hydroxylated monoclinic HfO2(001) (bridging OH density 7.6 nm⁻²), band of the bend of OH bonded to two Hf (the 2nd highest in wavenumber of 5 such; 4 modes per cell) at the reacting site before the step O-H* + HfCl4 → O-HfCl3* + HCl, slab model with a cell area of 1.1 nm² by r2SCAN+rVV10 (remark: not checked against measurements) -> IIR per cell (E ⊥ surface) 62 km/mol
α-quartz silicon(IV) oxide (P3221), Cd(Si) defect, charge +2, spin 2, about C2 symmetry, nucleus: Cd with 4 O at 2.12 to 2.13 Å, part of the defect, 2.12 Å from the atom with the most spin by r2SCAN on HSE06 geometries (remark: a lower, rearranged state exists; the ground state is unsure; the isotropic part lacks core polarization) -> Fermi contact coupling constant of ¹¹¹Cd 116 MHz, axial hyperfine parameter b of ¹¹¹Cd (defined by A∥ = a + 2b) 3.69 MHz
hafnium(IV) silicate (I41/amd), Pt(i) defect, each chemical potential set to the energy per atom of the pure element by HSE06 (remark: a lower state may be missing; a hybrid suits this metal reservoir poorly; not checked against measurements) -> formation energy ΔEf with the Fermi level at the center of the bandgap 6.51 eV, equilibrium charge state for a mid-gap Fermi level 0.00 e, defect formation energy at the valence band maximum (q = +4) -2.38 eV, defect formation energy at the valence band maximum (q = +3) -1.04 eV, defect formation energy at the valence band maximum (q = +2) 0.47 eV, defect formation energy at the valence band maximum (q = +1) 3.47 eV
reaction Rh(hfac)(CO)2(g) + 9/2 H2(g) + 3/2 O2(g) → Rh(s) + CF3CHO(g) + CO2(g) + 3 CO(g) + CH4(g) + H2O(g) + 3 HF(g), hfac: hexafluoroacetylacetonate by ωB97M-V with measured sublimation enthalpies (remark: this method missed its lab check) -> ΔrH(298 K) -8.02 eV
AlN(0001) carrying 0.75 F per outermost Al atom, with 6.0 N/nm² each replaced by 3 F, removal of one surface atom as AlF3(g), in-plane supercell area: 1.00 nm2 by rev-vdW-DF2//r2SCAN+rVV10 (remark: not checked against measurements; a rebuilt layer, which a real surface needn't reach; an upper bound; the polar slab has an unscreened field) -> energy of removal at the most favourable site found, using surface ligands where any are needed 2.50 eV
3C-SiC(001)-2x1, H-covered except at the site, reaction CH3* → CH3(g) (desorption of a radical) at a surface Si atom, Si-H at a neighbouring site, 1.52 nm² periodic surface cell by rev-vdW-DF2//r2SCAN+rVV10 (remark: not checked against measurements) -> energy of desorption 3.52 eV
elemental ruthenium (P63/mmc), pair of substitutional manganese (replacing ruthenium) and interstitial hydrogen atoms, supercell of 96 sites, pair distance 3.55 Å, 2 shared host neighbours, H with 6 neighbouring Ru by r²SCAN (remark: not checked against measurements; the functionals find different magnetic states; this functional magnetizes the host in some of these cells, perhaps spuriously) -> binding energy (positive for attraction) 0.008 eV
hydroxylated α-Al2O3(0001), with 15.3 bridging OH per nm², reaction O-H* + BEt3 → O-BEt2* + C2H6 (first ligand exchange), computational cell spanning 1.37 nm^2 by r2SCAN+rVV10 (remark: other bonds change too) -> change in outward dipole moment per cell from the initial surface to the transition state -0.49 e Å, highest occupied level of the slab relative to the vacuum level after the reaction and removal of any gaseous product -5.71 eV, position of the reacted slab's lowest empty electronic state relative to E_vac after release of any product gas -0.78 eV, net change over the step in the simulation cell's out-of-plane dipole (positive outwards, initial surface to final surface, any gas-phase product removed) -0.20 e Å